Calculated properties

According to r²SCAN+rVV10, the reaction Ge-S + HBr → Ge-Br + H-S of one molecule with one Ge-S bond in a-GeS$_2$ (at the saddle point for breaking a typical 2.27 Å bond between the Ge under attack (4 S neighbors) and the leaving S (2 Ge neighbors, bond angle 82°)) (remark: a learned potential made the glass) has a partial charge of the attacked germanium from Bader analysis of 1.36 e, a QTAIM charge of the leaving S atom of -0.33 e, a Bader charge on the Br atom of the molecule of -0.51 e and an AIM charge on the hydrogen atom being transferred of 0.06 e.
According to PBEsol on HSE06 geometries, Ir on Hf's site in monoclinic HfO2 (P21/c) (charge -2, spin 1/2, about C1 symmetry, nucleus: Hf with 7 O at 2.05 to 2.27 Å and 1 Ir at 2.85 Å, 2.85 Å from the atom with the most spin) (remark: this charge is never the stable one) has a Voronoi spin population of the atom of -0.003 electrons.
According to r2SCAN, an O atom (bonded to 1 In and 2 Ga; 3.39 Å from the defect) at interstitial H (charge -1; as a hydroxyl; nearest metals Zn at 2.5 Å, Zn at 2.5 Å, Ga at 2.6 Å, Ga at 2.6 Å and Ga at 2.9 Å) in In-Ga-Zn oxide (amorphous, 1:2:1 metal atomic ratio) (remark: not checked against measurements; a learned potential made the glass; metals trap two of the electrons, and in HSE06 such forms are almost never as stable as charge +1; includes a lasting rearrangement of the glass; without the cell's charged background, about 0.2 eV higher per unit of positive charge; with the core hole its sign may differ) has an O 1s BE shift (initial state only) vs. mean O BE of the defect-free film of -0.23 eV and an initial-state O 1s core-level binding energy shift relative to the same atom in the defect-free structure of 0.23 eV.
According to HSE06 ΔSCF on r²SCAN+rVV10 geometries, a surface O atom (bonded to 2 Zr, and to Al of the adsorbate; 0.7 Å below the adsorbate-free surface's top heavy atom) beside the adsorbed product of the step O-H* + AlMe2(OiPr) → O-AlMe(OiPr)* + CH4 on hydroxylated monoclinic ZrO$_2$(001) surface (7.5 bridging OH/nm²) (surface concentration Γ = 0.93 nm⁻²) (remark: its lab check passed, but had no case like this; the product may have lower forms) has an O 1s binding energy (referenced to the vacuum level of the adsorbate-free surface, calibrated to one measured line) of 534.92 eV and an E$_B$(O 1s) − E$_B$(substrate O 1s) of -0.13 eV.
At the transition-state theory with Eckart tunneling on PW6B95-D3(BJ)//ωB97X-D3(BJ) level, the gas-phase ligand exchange CrO2Cl2 + AlH(CH3)2 → CrH(O)2Cl + Al(CH3)2Cl (remark: not checked against measurements; one step's saddle wasn't found in DFT; overstated, as the saddle lies below the reactants) shows a log10 of the high-pressure-limit rate constant (cm³ molecule⁻¹ s⁻¹) at 100 °C of -12.3, a log10 of the high-pressure-limit rate constant (cm³ molecule⁻¹ s⁻¹) at 200 °C of -12.8, a log10 of the high-pressure-limit rate constant (cm³ molecule⁻¹ s⁻¹) at 300 °C of -13.1 and a log10 of the high-pressure-limit rate constant (cm³ molecule⁻¹ s⁻¹) at 400 °C of -13.3.
According to rev-vdW-DF2, the reaction Si2H6* → SiH3SiH2* + H* on Ru/Si-terminated CsCl-type RuSi(110) precovered with 14.4 Si per nm² (0.97 nm² cell) (remark: this method missed its lab check on clean surfaces' barriers) has a forward activation barrier from the adsorbed reactant of 0.67 eV and an apparent activation barrier, referenced to the gas-phase reactant of 0.30 eV.
According to RPBE//r²SCAN+rVV10, the etch step *OH + *OH → *O + H2O(g) (H2O forming from OH and a neighbouring OH; once the site has reacted with 2 HF) on bare IrO2(110) (1.20 nm² cell) (remark: not checked against measurements; its electronic state is in doubt; other bonds change too; the initial surface may have a lower form) has an E$_{TS}$ − E$_{products}$(ads) of 1.09 eV.
According to rev-vdW-DF2, the reaction AlH(CH3)2Cl* + RuCl(CO)3* → Al(CH3)2Cl* + RuHCl(CO)3* on Al/Ru-terminated RuAl(110) (remark: this method missed its lab check; the path's real top is probably higher; only an estimate, as no saddle converged) has an E$_a$ relative to separately adsorbed reactants of 1.81 eV.
At the HSE06 on r²SCAN geometries level, a Zn atom (bonded to 4 O at 1.90 to 2.11 Å) in amorphous In-Zn oxide (In:Zn = 1:5) (defect-free, quenched sample 5) (remark: such values missed their lab check; a learned potential made the glass) shows a ⁶⁷Zn quadrupolar coupling constant C_Q of 21.3 MHz.
At the HSE06 on r²SCAN geometries level, a Ga atom (neighbours O at 1.79, 1.86, 1.87 and 1.92 Å; nearest metal In at 3.02 Å; 3.35 Å from the defect) at interstitial H (charge +1; as a hydroxyl; nearest metals Ga at 2.4 Å, Ga at 2.6 Å, Ga at 2.8 Å, In at 3.1 Å and Zn at 3.1 Å) in In-Ga-Zn oxide (amorphous, 2:1:1 metal atomic ratio) (remark: such values missed their lab check; a learned potential made the glass) shows a ⁷¹Ga QCC (C_Q) of -16.4 MHz and a quadrupolar asymmetry parameter η$_Q$ of 0.74.
At the r2SCAN level, a Zn interstitial defect ($\mathrm{Zn_{i}}$) in bixbyite yttria (at the lowest point of the migration energy curve) (remark: not checked against measurements) shows a lowest principal elastic dipole moment at charge +2 and E$_F$ = E$_v$ (positive sign: defect expands the lattice) of 7.1 eV, an intermediate principal value of the elastic dipole tensor (positive = expansive) for charge state +2, Fermi level at the VBM of 9.5 eV and a maximum principal elastic dipole, charge +2, E$_F$ − E$_{VBM}$ = 0 (positive for expansion) of 12.8 eV.
According to r²SCAN-D4/SMD//B3LYP-D4, Si–Ge bond oxidation in Si(GeH$_3$)(SiH$_3$)(OH)-GeH$_3$ (SiGe cluster model) by aqueous H$_2$O$_2$ (3 extra explicit H2O, [etchant] = 1 M, multistep oxidation pathway) (remark: this method missed its lab check; in ωB97M-V/SMD it lies below a neighboring minimum, so is no barrier from that side) has a free energy of TS1 (Si–O formation with H transfer) relative to the isolated reactants at 25 °C of 56.3 kJ/mol.
According to r²SCAN+rVV10, a Pca2_1 Hf$_{0.5}$Zr$_{0.5}$O$_2$ (111) slab in vacuum (2 cation layers) (polar axis along c, alternating Hf and Zr planes, 4 H$_2$O adsorbed on each surface and 1 H⁺ transferred from the positive to the negative surface per 45 Å² cell) (remark: not checked against measurements) has a cation layer 1–2 spacing change vs. bulk (layer 1 at the positive polar face) of -0.1 %.
At the TASK level, Si on Hf's site near the interface of orthorhombic Hf0.5Zr0.5O2(100) on amorphous SiO2 (0.1 Å into the amorphous SiO2 from interface 1, at a site bonded to 6 O) (remark: one site in one model; a metastable level in HSE06; includes a wider rearrangement of the stack; not converged with the cell's size; the same calculation in HSE06 missed its lab check) shows an E(-1/-2) − E$_v$, orthorhombic Hf$_{0.5}$Zr$_{0.5}$O$_2$ of 3.83 eV.
At the HSE06-D3(BJ) on r²SCAN+rVV10 geometries level, a 4-layer stack of GaS in AbbA CaaC AccA CbbC stacking (anion positions in capital letters, lowest atomic plane first) (remark: not checked against measurements) shows an electrostatic potential jump from the vacuum below to the vacuum above of 0.0 mV and an out-of-plane dipole moment per unit area P_2D (positive upward) of 0.000 pC/m.
At the ωB97M-V/SMD//B3LYP-D4 level, the cleavage of the Si–N bond of the silicon nitride cluster model Si(NH$_2$)$_3$-NH$_2$ by H$_3$PO$_4$ in aqueous solution (microsolvated by 2 extra waters, 1 mol/L etchant, associative route, not the most favorable path found) (remark: this method missed its lab check; ωB97M-V's Si-N barriers are far below those from measured etch rates) shows a Gibbs free energy barrier at 25 °C (largest rise from the reactants or any preceding minimum) of 54.0 kJ/mol.
At the r2SCAN level, a Ga atom (bonded to 4 O; 3.38 Å from the defect) at an O vacancy holding one H (charge +1; as H on metal; the missing O was bonded to 3 Ga; nearest metals Ga at 1.9 Å, Ga at 2.0 Å, Ga at 2.3 Å, Ga at 3.4 Å and Ga at 3.4 Å) in Ga-Zn-O in the amorphous phase (Ga:Zn at. ratio 5:1) (remark: such values missed their lab check; a learned potential made the glass) shows a ⁷¹Ga QCC (C_Q) of 16.3 MHz and a quadrupolar asymmetry parameter η$_Q$ of 0.76.
At the DD-PBE0 on HSE06 geometries level, Ag substituting for Al ($\mathrm{Ag_{Al}}$) in sapphire (aluminum oxide) (charge +1, spin 1/2, about C1 symmetry, nucleus: O with 3 Al at 1.87 to 1.99 Å and 1 Ag at 1.97 Å, 1.97 Å from the atom with the most spin, mean of 2 alike) shows a ¹⁷O isotropic hyperfine coupling constant of -15.6 MHz, an A$_{dip}$(¹⁷O) (A∥ = A$_{iso}$ + 2A_dip) of -8.80 MHz, an eQV_zz/h at the ¹⁷O nucleus of -7.12 MHz and a Voronoi spin population of the atom of 0.045 electrons.
At the r²SCAN with half a core hole level, an O atom (neighbours Ga at 1.82 Å (which has 4 O), Ga at 1.87 Å (4 O), In at 2.15 Å (5 O)) in In-Ga-Zn oxide (amorphous, 1:3:2 metal atomic ratio) (pristine structure from quench run 7, 1 eV line broadening, absolute energy scale set by the measured peak of ZnO) (remark: not checked against measurements; a learned potential made the glass) shows an O K-edge absorption cross section at the 1st of 3 peaks of 0.98 Mb, a X-ray absorption cross-section σ at the 2nd of 3 O K-edge peaks of 0.98 Mb and a maximum cross-section of the 3rd of 3 peaks in the O K-edge absorption spectrum of 0.51 Mb.
According to HSE06 on r²SCAN+rVV10 geometries, monoclinic HfO$_2$, space group P21/c, with La on 6.25% and Ta on 6.25% of cation sites (+2% biaxial strain relative to the polar phase's (001) plane, lowest-energy orientation for this phase, one Hf$_{28}$La$_2$Ta$_2$O$_{64}$ SQS cell) (remark: not checked against measurements) has a HOMO offset relative to the polar Pca2_1 film, with levels aligned at the anions of 0.07 eV and a CBM position referenced to the CBM of the polar Pca21 film, using anion alignment of -0.07 eV.
According to r2SCAN, an In atom (bonded to 4 O; 3.60 Å from the defect) at an O vacancy holding two H (charge +2; as one H on metal and a hydroxyl; the missing O was bonded to 3 In; nearest metals In at 2.0 Å, In at 2.1 Å, In at 2.3 Å, Zn at 3.4 Å and In at 3.6 Å) in In-Zn-O in the amorphous phase (In:Zn at. ratio 5:1) (remark: such values missed their lab check, which had only other elements; a learned potential made the glass) has a ¹¹⁵In C_Q of 249 MHz and a quadrupolar asymmetry parameter η$_Q$ of 0.68.
At the HSE06 level, the Si_2Ge≡Ge• dangling bond with added Cl, near the SiO$_2$/relaxed Si$_{0.5}$Ge$_{0.5}$(001) interface (z = 0.5 Å into Si$_{0.5}$Ge$_{0.5}$, with z = 0 at interface 2) (remark: one site in one model; shallow levels aren't counted; a lower structure may be missing) shows a thermodynamically stable charge state for all Fermi levels in the Si$_{0.5}$Ge$_{0.5}$ gap of 0.00 e.
At the PBEsol + Kubo-Greenwood level, a-Ru$_{36}$Si$_{24}$N$_{40}$ (melt-quenched, static structure) (remark: the same calculation in r2SCAN missed its lab check on glasses; the true value may be far higher, owing to localization; glasses richer in Si come out far too low; some light atoms bonded to each other; its elements have begun to separate, so it may depend on the cell's size; quenched so fast that a real film may be bonded otherwise; not fully relaxed; a learned potential made the glass) shows a residual resistivity of 383 μΩ cm.
According to r²SCAN+rVV10//rev-vdW-DF2, the loss of one H atom from adsorbed H$_2$O to the Mo(321) surface, leaving OH* and H*, at an iodine precoverage of 6.3 atoms per nm² (1.11 nm² surface supercell) (remark: the same calculation in rev-vdW-DF2 missed its lab check on clean surfaces' barriers) has a forward activation barrier from the adsorbed reactant of 0.46 eV, a reverse reaction barrier with respect to separately adsorbed products of 1.78 eV and a transition-state energy relative to that on the clean surface, both referenced to the gas phase of 0.28 eV.